Computed values

[r²SCAN shifted to the HSE06 gap] Li2AgPS4 [No. 31]: refractive index at long wavelengths = 2.19, electronic permittivity = 4.79, refractive index at 589 nm = 2.28, birefringence at long wavelengths = 0.071, birefringence at 589 nm = 0.095, Abbe number = 18
[r²SCAN shifted to the HSE06 gap with spin–orbit coupling] AgBiW2O8 [No. 12]: refractive index at long wavelengths = 2.29, electronic permittivity = 5.23, refractive index at 589 nm = 2.38, birefringence at long wavelengths = 0.112, birefringence at 589 nm = 0.135, Abbe number = 19
[r²SCAN shifted to the HSE06 gap] CsCuZnF6 [No. 149]: refractive index at long wavelengths = 1.53, electronic permittivity = 2.33, refractive index at 589 nm = 1.56, birefringence at long wavelengths = 0.033, birefringence at 589 nm = 0.041, Abbe number = 23
[r²SCAN+U shifted to the HSE06 gap] Li2Mn3CrO8 [C2/m]: refractive index at long wavelengths = 2.21, electronic permittivity = 4.89, refractive index at 589 nm = 2.32, birefringence at long wavelengths = 0.094, birefringence at 589 nm = 0.101, onset of direct absorption at 1 per μm = 2.61 eV
[r²SCAN+rVV10 shifted to the HSE06 gap] TlAgI2 [No. 140]: refractive index at long wavelengths = 2.49, electronic permittivity = 6.22, refractive index at 589 nm = 2.70, birefringence at long wavelengths = 0.058, birefringence at 589 nm = 0.058, onset of direct absorption at 1 per μm = 2.75 eV
[r²SCAN+U shifted to the HSE06 gap] Mg2MnWO6 [R3]: refractive index at long wavelengths = 2.11, electronic permittivity = 4.44, refractive index at 589 nm = 2.21, birefringence at long wavelengths = 0.019, birefringence at 589 nm = 0.018, Abbe number = 13
[r²SCAN shifted to the HSE06 gap] BaZn(CO3)F2 [No. 176]: refractive index at long wavelengths = 1.65, electronic permittivity = 2.71, refractive index at 589 nm = 1.66, birefringence at long wavelengths = 0.095, birefringence at 589 nm = 0.099, Abbe number = 75
[r²SCAN shifted to the HSE06 gap with spin–orbit coupling] BaCaBi4O8 [No. 160]: refractive index at long wavelengths = 2.38, electronic permittivity = 5.66, refractive index at 589 nm = 2.70, birefringence at long wavelengths = 0.003, birefringence at 589 nm = 0.152, onset of direct absorption at 1 per μm = 2.21 eV
[r²SCAN shifted to the HSE06 gap] Na3TbEr2S6 [No. 12]: refractive index at long wavelengths = 2.21, electronic permittivity = 4.89, refractive index at 589 nm = 2.31, birefringence at long wavelengths = 0.113, birefringence at 589 nm = 0.140, Abbe number = 16
[r²SCAN+U shifted to the HSE06 gap] Li2CuCo2O6 [C2/m]: refractive index at long wavelengths = 2.87, electronic permittivity = 8.25, refractive index at 589 nm = 3.20, birefringence at long wavelengths = 0.736, birefringence at 589 nm = 2.078, onset of direct absorption at 1 per μm = 1.51 eV
[r²SCAN shifted to the HSE06 gap] MgBe2As2 [P-3m1]: refractive index at long wavelengths = 3.05, electronic permittivity = 9.32, refractive index at 589 nm = 3.32, birefringence at long wavelengths = 0.071, birefringence at 589 nm = 0.092, onset of direct absorption at 1 per μm = 3.37 eV
[r²SCAN shifted to the HSE06 gap] Dy2GeTaN5 [No. 36]: refractive index at long wavelengths = 2.83, electronic permittivity = 8.03, refractive index at 589 nm = 3.06, birefringence at long wavelengths = 0.266, birefringence at 589 nm = 0.234, onset of direct absorption at 1 per μm = 1.62 eV